* clean Cu(111) compared with amorphous SiO₂ with an OH density of 4.1 nm⁻², initial uptake of (cyclopentadienyl)trimethoxohafnium with no inhibitor, precursor at 10 Pa: transition-state theory on r2SCAN+rVV10 (no better than guessing on published processes) (remark: this method missed its lab check on sticking probabilities; first steps on ideal surfaces, not a film's selectivity; one patch of a glass that a learned potential made; the limits are for a further step that takes 1 s or no time; the slab has a lower form; this approach missed its lab check on selectivity) lower limit of log10 r_uptake(Cu(111)) − log10 r_uptake(SiO₂) at 150 °C -1.7, lower limit of log10 r_uptake(Cu(111)) − log10 r_uptake(SiO₂) at 250 °C -5.2, lower limit of log10 r_uptake(Cu(111)) − log10 r_uptake(SiO₂) at 350 °C -6.0, maximum log10 ratio of uptake rates, Cu(111) over SiO₂, at 150 °C (upper bound) -0.2, maximum log10 ratio of uptake rates, Cu(111) over SiO₂, at 250 °C (upper bound) -1.3, maximum log10 ratio of uptake rates, Cu(111) over SiO₂, at 350 °C (upper bound) -1.8
* gaseous Rh(EtCp)(C2H4)2, name: (ethylcyclopentadienyl)bis(ethylene)rhodium: binary-encounter-Bethe (BEB) theory on Hartree-Fock orbitals with an ωB97M-V threshold (remark: not checked against measurements; Hartree-Fock's electronic state may differ from DFT's) electron-impact ionization rate constant (Maxwellian EEDF, T_e = 2 eV) 1.3e-15 m³/s, electron-impact ionization rate constant (Maxwellian EEDF, T_e = 3 eV) 8.2e-15 m³/s, electron-impact ionization rate constant (Maxwellian EEDF, T_e = 5 eV) 4.6e-14 m³/s, electron-impact ionization rate constant (Maxwellian EEDF, T_e = 10 eV) 2.2e-13 m³/s
* non-crystalline SiC hydrogenated to 42 at.% H (cell formula Si₄₀C₄₄H₆₀), reaction Si-Si + HF → Si-F + H-Si of one molecule with one Si-Si bond, at the bond with the lowest transition state found: r2SCAN+rVV10 (remark: barely checked against measurements; the glass is a bond-switching model; probably about 0.2 eV too low, to judge by coupled cluster on molecules) energy barrier relative to the most stable pre-reaction complex at the bond 1.08 eV
* Ca_i in a-C:H with 36 at.% H, mean over cells' lowest sites: DD-PBE0 on r2SCAN geometries (remark: not checked against measurements; the glass is a bond-switching model; charge or spin leaves the guest in some cells) E(+2/+1) - E_VBM 0.86 eV